{"compound": "decomposition of adsorbed CH2CH to adsorbed CH2 and adsorbed CH on the Ir(211) surface", "method": "harmonic transition-state theory on RPBE//rev-vdW-DF2", "log10 k_fwd (s⁻¹) at 200 °C": -1.9, "log10 k_fwd (s⁻¹) at 300 °C": 0.6, "log10 k_fwd (s⁻¹) at 400 °C": 2.4, "log10 kb (s⁻¹ per site, unit coverages) at 300 °C": -1.5}
{"compound": "reaction step from Al(CH3)2* and MoO2F2* to Al(CH3)2F* and MoO2F* on the Mo(110) facet", "method": "harmonic transition-state theory on RPBE//rev-vdW-DF2", "remark": "only an estimate, as no saddle converged", "log10 of the forward rate constant in s⁻¹ at 200 °C, per site at unit coverages": 6.1, "log10 of the forward rate constant in s⁻¹ at 300 °C, per site at unit coverages": 7.2, "log10 of the forward rate constant in s⁻¹ at 400 °C, per site at unit coverages": 8.0}
{"compound": "the reaction SiI2N(C(CH3)(NCH(CH3)2))(CH(CH3)2)* → SiIN(C(CH3)(NCH(CH3)2))(CH(CH3)2)* + I* on Si-terminated CoSi2(111)", "method": "harmonic transition-state theory on RPBE//rev-vdW-DF2", "log10 k_fwd (s⁻¹) at 200 °C": 12.3, "log10 k_fwd (s⁻¹) at 300 °C": 12.4, "log10 k_fwd (s⁻¹) at 400 °C": 12.5, "log10 kb (s⁻¹ per site, unit coverages) at 300 °C": 4.8}
{"compound": "decomposition of adsorbed CCHCHCC to adsorbed CHCHC and adsorbed C2 on the Ru(10-15) surface", "method": "harmonic transition-state theory on RPBE//rev-vdW-DF2", "log10 k_fwd (s⁻¹) at 200 °C": 3.4, "log10 k_fwd (s⁻¹) at 300 °C": 5.1, "log10 k_fwd (s⁻¹) at 400 °C": 6.4, "log10 kb (s⁻¹ per site, unit coverages) at 300 °C": 2.1}
{"compound": "transfer of one oxygen atom from adsorbed MoO2Br2 to the Mo/N-terminated β-Mo2N(001) surface to leave adsorbed MoOBr2", "method": "harmonic transition-state theory on optB88-vdW//rev-vdW-DF2", "remark": "the same calculation in rev-vdW-DF2 missed its lab check on barriers; it probably has a faster way to split; further bonds break past the saddle", "log10 k_fwd (s⁻¹) at 200 °C": -3.3, "log10 k_fwd (s⁻¹) at 300 °C": -0.3, "log10 k_fwd (s⁻¹) at 400 °C": 1.7, "log10 kb (s⁻¹ per site, unit coverages) at 300 °C": 10.1, "log10 γ at 300 °C, γ = reaction probability per gas-surface collision": 0.0}
{"compound": "RhH(a) → Rh(a) + H(a) dissociation step on the Rh(111) facet", "method": "harmonic transition-state theory on r2SCAN+rVV10//rev-vdW-DF2", "remark": "the same calculation in rev-vdW-DF2 missed its lab check on barriers; the slab's lower magnetic state isn't used", "log10 k_fwd (s⁻¹) at 200 °C": 10.5, "log10 k_fwd (s⁻¹) at 300 °C": 10.9, "log10 k_fwd (s⁻¹) at 400 °C": 11.2, "log10 kb (s⁻¹ per site, unit coverages) at 300 °C": 11.5}
{"compound": "the reaction CH3CH2CH3* → CH3CH2CH2* + H* on Si-terminated tetragonal MoSi2(112)", "method": "harmonic transition-state theory on RPBE//rev-vdW-DF2", "remark": "the reactant is unbound in this method, so this means little", "log10 k_fwd (s⁻¹) at 200 °C": -4.1, "log10 k_fwd (s⁻¹) at 300 °C": -1.4, "log10 k_fwd (s⁻¹) at 400 °C": 0.6}
{"compound": "H2* + I* → HI* + H* on Al3Ta (110), Al-terminated surface", "method": "harmonic transition-state theory on r2SCAN+rVV10//rev-vdW-DF2", "remark": "the same calculation in rev-vdW-DF2 missed its lab check on barriers", "log10 of the forward rate constant in s⁻¹ at 200 °C, per site at unit coverages": -6.3, "log10 of the forward rate constant in s⁻¹ at 300 °C, per site at unit coverages": -3.4, "log10 of the forward rate constant in s⁻¹ at 400 °C, per site at unit coverages": -1.4, "log10 kb (s⁻¹ per site, unit coverages) at 300 °C": 12.8}